Calculated properties

When a Ta-for-Cd substitution in zinc-blende CdTe (N↑ − N↓ equivalent to 0 μB at q = +3 and 1 μB at q = +2) is calculated with HISS (remark: such values missed their lab check), the vertical optical emission energy, conduction band to defect, charge +3 before capture is 1.33 eV and the vertical photoionization energy for hole emission from charge state +3 is 0.52 eV.
When gaseous LaCl3(AsH3) (name: (arsine)trichlorolanthanum) is calculated with G0W0@ωB97X-D3(BJ)//ωB97X-D3(BJ) (remark: not checked against measurements), the ionisation energy of occupied level 1, counted from the highest, degenerate levels grouped is 11.0 eV, the ionisation energy of occupied level 2, counted from the highest, degenerate levels grouped is 11.0 eV, the ionisation energy of occupied level 3, counted from the highest, degenerate levels grouped is 11.4 eV, the ionisation energy of occupied level 4, counted from the highest, degenerate levels grouped is 11.8 eV, the ionisation energy of occupied level 5, counted from the highest, degenerate levels grouped is 12.0 eV and the ionisation energy of occupied level 6, counted from the highest, degenerate levels grouped is 14.5 eV.
We ran r²SCAN+rVV10 on the etch step *In + *OH + HCl(g) + H2O(g) → *In-Cl + H2O(g) + H2O(g) (HCl turning OH into H2O, with H2O as the proton's relay) on hydroxylated bixbyite In2O3(111), with 3.4 bridging OH per nm² (1.78 nm² cell) (remark: not checked against measurements; no saddle was found; the barrier from the intact adsorbed state is unknown) and found that its activation energy relative to the start of the reaction path is 0.00 eV.
When the gas-phase dissociative electron attachment e⁻ + SiF3(OtBu) → SiF3⁻ + OtBu is calculated with CCSD(T)//ωB97X-D3(BJ) (remark: not checked against measurements), the thermodynamic threshold (T = 0 K) is 3.23 eV.
We ran r²SCAN+rVV10//rev-vdW-DF2 on the reaction Ni(tmeda)Cl2* → Ni(tmeda)Cl* + Cl* on Ni/Si-terminated NiSi(111) precovered with 5.2 Cl per nm² (1.54 nm² cell, tmeda: tetramethylethylenediamine) (remark: the same calculation in rev-vdW-DF2 missed its lab check on clean surfaces' barriers; the layer rearranges into a higher form than its reference, and a lower one may exist; the search may have missed a lower arrangement of the layer; may be bound too weakly, as this method favours another spin; it binds differently on the clean surface; the top lies below the separated reactants or products) and found that its transition-state energy relative to that on the clean surface, both referenced to the gas phase is 1.01 eV.
We ran RPBE on a 2-atom Mg cluster on bare CoSi2(111), ending in a Si-Co-Si trilayer (lowest form found, unreacted with the surface) (remark: the same calculation in r2SCAN+rVV10 missed its lab check) and found that its E<sub>b</sub>/n relative to isolated adatoms (positive = attractive) is -0.19 eV, its energy to remove one atom from the cluster as an isolated adatom is -0.38 eV, its energy per metal atom referenced to the bulk phase of the metal is -0.80 eV and its E<sub>b</sub>/n relative to isolated gas-phase atoms (positive = bound) is 2.13 eV.
We ran HSE06 ΔSCF on r²SCAN+rVV10 geometries on a C atom (bonded to 3 H and C; one of 10 alike) of intact adsorbed Sr(C5Me5)2 on α-cristobalite SiO<sub>2</sub>(101) surface with 4.9 single silanol groups per nm² (adsorption density 0.61 nm⁻²) (remark: not checked against measurements; at best metastable, as a reacted form is lower) and found that its core-level C 1s binding-energy shift (relative to C bonded to 3 H and C in gaseous Sr(C5Me5)2) is -1.03 eV.
We ran rev-vdW-DF2 on an ordered monolayer of the amine C12H27N (R-NH2 → RNH2*, R = dodecyl) on bare (10-10) surface of GaN (coverage 4.06 molecules nm⁻², 2 per surface cell) (remark: this kind of calculation missed its lab check; such tilts were far too large; protons moved, so the layer isn't quite the equation's product) and found that its mean chain tilt from the substrate normal is 46 °.
We ran PBE0-D3(BJ)//ωB97X-D3(BJ) on the gas-phase dissociative ionization e⁻ + NiMe2(cod) → NiMe(cod)⁺ + CH3 + 2 e⁻ (cod: 1,5-cyclooctadiene) (remark: not checked against measurements; a ground state's spin is unsure) and found that its thermodynamic threshold (T = 0 K) is 8.03 eV.
When gaseous Mo(C4H6)(CO)4 (name: (butadiene)tetracarbonylmolybdenum) is calculated with G0W0@ωB97X-D3(BJ)//ωB97X-D3(BJ) (remark: not checked against measurements), the ionisation energy of occupied level 13, counted from the highest, degenerate levels grouped is 15.7 eV, the ionisation energy of occupied level 14, counted from the highest, degenerate levels grouped is 16.0 eV, the ionisation energy of occupied level 15, counted from the highest, degenerate levels grouped is 17.3 eV, the ionisation energy of occupied level 16, counted from the highest, degenerate levels grouped is 18.2 eV, the ionisation energy of occupied level 17, counted from the highest, degenerate levels grouped is 18.4 eV and the ionisation energy of occupied level 18, counted from the highest, degenerate levels grouped is 18.9 eV.
When the reaction Hf(tfac)4* → Hf vacancy + Hf(tfac)4(g) (tfac = trifluoroacetylacetonate) at a top Hf atom (originally bonded to 4 O and 3 Cl) on Cl-terminated m-HfO<sub>2</sub>(-111) (9.2 Cl nm⁻²) (1.31 nm² surface cell) is calculated with ωB97M-V//r²SCAN+rVV10 (remark: not checked against measurements; crowded by its periodic images; includes the strain of a crowded layer; may include a rearrangement of the surface), the energy to desorb the etch product is 1.79 eV.
When an F atom (in C2H6FSi; bonded to Si, and to Mo of the surface) of reacted SiMe3F (split into C2H6FSi (on Mo) and CH3 (on Mo)) on bare Mo(110) slab (adsorption density 0.89 nm⁻²) is calculated with RPBE ΔSCF on r²SCAN+rVV10 geometries (remark: not checked against measurements; other products may be lower), the core-level F 1s binding-energy shift (relative to F bonded to Si in gaseous SiMe3F, after adding the adsorbate-free surface's work function) is -1.83 eV.